First-principles data

According to rev-vdW-DF2, the band of the symmetric N-H stretch of weakly hydrogen-bonded NH2 bonded to Si (2 modes per cell) at the reacting site after the step N-H* + HfCl4 → N-HfCl3* + HCl on α-cristobalite SiO2(101) with 4.9 NH2 per nm² (1.6 nm² cell) (remark: not checked against measurements; one of several forms of this termination; the product may have lower forms) has an IR intensity per cell from the dynamic dipole normal to the surface of 7.8 km/mol.